{"compound": "ZrSnTe10", "space_group": "Amm2", "method": "rev-vdW-DF2", "remark": "doubtful: the cell and its end members may not have kept one structure", "ZrTe₅–SnTe₅ mixing energy (Cmcm endmembers as reference) [meV/atom]": 16.18}